cubic Ba$_6$In$_2$NF (Fm$\bar{3}$m) by r²SCAN+rVV10 -> minimum Ba–N interatomic distance 2.68 Å, minimum Ba–F interatomic distance 2.86 Å, minimum Ba–In interatomic distance 3.92 Å
tetragonal ZrRuIr$_2$ (P4/mmm) by DFT-r2SCAN -> density of states at the Fermi energy including spin-orbit interaction 0.99 per eV per atom, cohesive energy E$_c$ including the spin-orbit interaction 6.72 eV/atom
orthorhombic Ba$_2$Sr$_5$Zn (Pbam) by DFT-r2SCAN -> plasma frequency ω$_p$ 1.52 eV, rms Fermi velocity ⟨v_F²⟩^(1/2) 2.56 ×10⁵ m/s, product of electrical resistivity ρ and carrier mean free path λ 61.6 ×10⁻¹⁶ Ω m², plasma frequency along the direction where it is lowest 1.03 eV, maximum plasma frequency 1.76 eV, ρ × λ (best axis) 44.2 ×10⁻¹⁶ Ω m²
cubic Mg$_2$ZrPd (F$\bar{4}$3m) by DFT-r2SCAN -> reflectance dip wavelength 700 nm, reflectance at the dip 50 %
monoclinic silver nitrite (AgNO$_2$) (C2) by r²SCAN+rVV10 -> elastic modulus c$_{11}$ 58.2 GPa, elastic modulus c$_{12}$ 46.3 GPa, elastic modulus c$_{13}$ 25.8 GPa, elastic modulus c$_{22}$ 174 GPa, elastic modulus c$_{23}$ 30.4 GPa, elastic modulus c$_{33}$ 46.8 GPa
triclinic ZnAu$_2$(CN)$_8$·8H$_2$O (P$\bar{1}$) by r²SCAN+rVV10 -> modulus of rigidity 7.6 GPa, Young's modulus (Y) 20.2 GPa, Poisson coefficient 0.33, density ρ 2.65 g/cm3, hydrostatic bulk modulus 16.6 GPa, Ranganathan–Ostoja-Starzewski anisotropy index 3.5
LiNi6O6F (I4/mmm) by r²SCAN+U -> mean Bader basin volume V$_{Bader}$ of Li 2.9 Å^3, mean Bader basin volume V$_{Bader}$ of Ni 8.3 Å^3, mean Bader basin volume V$_{Bader}$ of O 10.3 Å^3, mean Bader basin volume V$_{Bader}$ of F 12.3 Å^3
Y3Au4Al4 (Immm) by DFT-r2SCAN -> unscreened Drude plasma energy 4.18 eV, minimum unscreened plasma energy over polarizations 3.30 eV, first (lowest) plasmon energy 14.06 eV, solar absorptance at zero transmittance 43 %, T$_{lum}$ (film thickness 10 nm) 26 %, hyperbolic bandwidth 0.00 eV